formula, symmetry, expt., theory, result
La2Rh5B4, Fmmm, -, DFT (r2SCAN), total magnetic moment per atom 0.00 μB per atom
V12O29, C2/m, -, r²SCAN+U, cell volume per atom 12.2 Å³ per atom
CoNi3Si4, P21/m, -, DFT (r2SCAN), modulus of rigidity 90 GPa; Young modulus 234 GPa
SbAs, R3m, "SbAs (allemontite, R-3m): density 6 g/cm³", rev-vdW-DF2, mass per unit volume 6.20 g/cm^3; energy above the lowest-energy combination of other phases -5 meV atom⁻¹; N(E_F) 0.10 per eV per atom